| crystal | space group | case | functional | remark | result |
|---|---|---|---|---|---|
| T′-La2CuO4 | I4/mmm | Ti substituting for La, 1 in 10 | PBEsol | - | unit-cell edge length a 3.943 angstrom; cell parameter along the c axis 12.31 angstrom; doped-site bond distance d$_{avg}$, averaged over the 4 nearest neighbours 1.899 angstrom; change in cell volume per atom -2.457 % |
| Al$_3$In$_3$P$_2$As$_4$ | C222 | V$_\text{Al}^{0}$ (next to 4 As), 24-atom cell, μ$_i$ = μ$_i$(pure element) | TM | doubtful: it includes the strain energy of another functional's geometry | formation energy E$_f$ 3.70 eV |
| NiMg$_4$O$_5$ | C2/m | (100) slab, 12.8 Å slab | r2SCAN | - | max. atomic spin moment m$_s$ 1.664 μB |
| TiV4Mo3 | P4/mmm | neutral Ti-on-V antisite, 32-atom cell, from the pure elements | r2SCAN | - | formation energy E$_f$ 0.19 eV |
| Sc3TiIr4 | P4/mmm | neutral Ti vacancy, 32-atom cell, from the pure elements | vdW-DF2 | doubtful: it includes the strain energy of another functional's geometry | formation energy E$_f$ 1.27 eV |
| CuNiRu$_2$ | P2/m | Fe$_\text{Ni}$, 1 of 8 replaced | PBEsol | - | N(E) within ~0.4 eV of E$_F$ 1.245 states/eV per atom; spin polarization P close to the Fermi level -0.20 %; total spin magnetic moment of the cell 2.741 μB; max. atomic spin moment m$_s$ 2.527 μB |
| Nb$_2$Si$_3$C$_5$ | P3m1 | N$_\text{C}$ (site 3 of 5), 1 of 20 replaced | rev-vdW-DF2 | doubtful: it includes the strain energy of another functional's geometry | ΔE$_{sub}$ -2.10 eV |
| MoTa$_2$HfC$_4$ | C2/m | (010) slab, 7.9 Å slab | HSE06 | - | N(E) within ~0.2 eV of E$_F$ 0.314 states/eV per atom |
| NaK$_3$P$_2$O$_6$F$_2$ | P-3m1 | Na$_\text{K}^{0}$ (6-fold site), supercell of 42 atoms | HSE06 | - | theoretical maximum gap around the Fermi energy 6.449 eV; theoretical energy of the lowest unoccupied state relative to the highest occupied state 6.449 eV |
| Mn$_2$HfP$_2$ | I4/mmm | (100) slab, 5.7 Å slab | LDA | - | N(E) within ~0.2 eV of E$_F$ 1.058 states/eV per atom; spin polarization P close to the Fermi level -19.70 %; max. atomic spin moment m$_s$ 0.643 μB |
| Au$_4$SrBa | P6/mmm | (11-20) slab, 4.8 Å slab | r2SCAN | - | N(E) within ~0.2 eV of E$_F$ 0.260 states/eV per atom |
| CaNiO3 | I4/mcm | (100) surface, 7.6 Å film | HSEsol | - | net spin moment 0.27 μB per atom |
| CrPS3Te | C2/m | sheet, 1 layer | mTASK | - | ionization energy 6.15 eV |
| BiCsSe$_2$ | R-3m | - | HSE06 | - | unit-cell edge length a 4.337 angstrom; cell parameter along the c axis 25.12 angstrom |
| Au$_8$Sb | I4/mmm | (110) slab, 12.6 Å slab | PBEsol | - | work function φ 5.10 eV |
| Al$_4$Ag$_5$CuCo$_4$ | P-1 | - | MACE-MPA-0 (machine-learned potential) | - | E$_{form}$ -0.02 eV/atom |
| NaIO$_3$ | Pnma | (100) slab, 9.6 Å slab | r2SCAN+rVV10 | - | theoretical minimum direct band gap 4.058 eV |
| Co$_4$Ti$_3$ZrGe$_4$ | Cm | - | HSE06 | - | theoretical energy gap 0.00 eV |
| SnGeO$_4$ | Pmmm | (001) slab, 9.8 Å slab | optB86b-vdW | - | conduction band minimum below the vacuum level 5.81 eV |
| BiSrBS$_4$ | C2/m | (001) slab, 14.6 Å slab | HSE12 | - | theoretical energy gap 2.95 eV |
| CoZrScSi$_2$ | C2/m | - | HSEsol | - | theoretical energy gap 0.00 eV |
| ZrSi2 | C2/c | Zn substituting for Si (next to 2 Si and 6 Zr), 1 in 20 | HISS | - | N(E) within ~0.4 eV of E$_F$ 0.153 states/eV per atom |
| Lu$_2$Te$_3$ | R-3 | Zr$_\text{Lu}$ (site 2 of 3), 1 of 12 replaced | N12 | doubtful: it includes the strain energy of another functional's geometry | ΔE$_{sub}$ 1.41 eV |
| Ti$_4$C$_3$Bi | R-3m | V$_\text{Ti}^{0}$ (6-fold site), 32-atom cell, μ$_i$ = μ$_i$(pure element) | PBEsol | - | formation energy E$_f$ 7.20 eV |
| SnGe$_4$C | I-4m2 | (100) slab, hydrogen-terminated film, 7.6 Å thick | PBEsol | - | N(E) within ~0.2 eV of E$_F$ 0.068 states/eV per atom; surface energy γ relative to the bulk crystal and gas-phase H$_2$ -0.211 J/m2 |
| Zr3Se2Te4 | P-3m1 | neutral Se vacancy, 36-atom cell | r2SCAN+rVV10 | - | N(E) within ~0.4 eV of E$_F$ 0.331 states/eV per atom |
| Mo2S2SeTe | Pm | sheet, 2 layers | rVV10 | - | cleavage energy E$_{cl}$ 0.49 J/m2 |
| L10 NiFe | P4/mmm | As substituting for Fe, 1 in 16 | r2SCAN | - | N(E) within ~0.4 eV of E$_F$ 0.586 states/eV per atom; spin polarization P close to the Fermi level -51.86 %; total spin magnetic moment of the cell 53.9 μB; max. atomic spin moment m$_s$ 2.994 μB |
| Sb$_2$SSe$_2$ | R-3m | two-dimensional crystal, 2 monolayers | r2SCAN+D4 | - | cleavage energy E$_{cl}$ 0.26 J/m2 |
| WTa$_2$C$_3$ | I4/mmm | (001) slab, 13.2 Å slab | HSE06 | doubtful | work function φ 3.81 eV |
| NbSe$_2$Cl$_2$ | P-1 | two-dimensional crystal, 1L | HSE06+D3 | - | ionization energy 5.92 eV |
| Ga6Sn | P4/nbm | - | r2SCAN | - | E$_{form}$ 0.12 eV/atom |